First-principles data

crystal & symmetry & case & method & result \\
\hline
sodalite-type tetracalcium trialuminate & - & - & derived from HSE06, and from the study of self-trapping (r2SCAN, with the carrier's self-interaction removed), with any spin-orbit correction & calculated E$_{g}$ (incl. any SOC shift) − STH level depth 3.42 eV \\
Al$_{12}$Ag$_{13}$LaO$_{26}$ & P$\bar{1}$, #2 & - & DFT (r2SCAN) & crystallographic density D$_{x}$ 6.33 g/cc; cohesive energy 5.17 eV per atom \\
chalcopyrite lithium gallium telluride & - & (110)-oriented surface, sites: 1 & the study of adsorption in the RPA (on RPBE's orbitals and r2SCAN's structures) & RPA adsorption energy of H$_{2}$O -0.93 eV \\
AlZn$_{16}$Cd$_{15}$PTe$_{31}$ & P1, #1 & (110)-oriented surface & DFT (r2SCAN) & γ$_{surf}$ 0.3 J m⁻² \\
Au$_{3}$Pt$_{2}$La & Imm2, #44 & (101)-oriented surface & DFT (LDA) & γ$_{surf}$ 1.4 J m⁻² \\
MgAl2Te2S2 & C2 & - & r2SCAN+rVV10 & crystallographic density D$_{x}$ 3.51 g/cc; ΔE vs. competing phases 47 meV/atom; cohesive energy 3.93 eV per atom \\
Ir$_{3}$Ga$_{2}$Se$_{4}$ & P2$_{1}$/c, #14 & - & DFT (r2SCAN) & formation energy -0.4 eV per atom \\
Al$_{17}$P$_{18}$H$_{3}$ & R3m, #160 & - & DFT (r2SCAN) & calculated VBM–CBM gap 2.2 eV \\
ScTe$_{3}$ & P3m1, #156 & - & r2SCAN+D4 & maximum magnetic moment on an individual atom 1.12 μ_B; magnetization 0.00 T; Fermi-level spin polarization magnitude 0.00 %; energy of the lowest non-ferromagnetic order relative to the ferromagnetic state -57.2 meV per magnetic atom \\
Zn$_{4}$Mg$_{2}$TlLiS$_{8}$ & Pmn2$_{1}$, #31 & - & r2SCAN+rVV10 & magnetic moment per atom 0.0 μ_B/atom \\
CdHgAgTe$_{3}$ & C2/m, #12 & (010)-oriented surface & r2SCAN+rVV10 & γ$_{surf}$ 0.3 J m⁻² \\
OsSn$_{11}$Li$_{8}$Br$_{32}$ & C2/m, #12 & - & HSEsol & crystallographic density D$_{x}$ 4.28 g/cc \\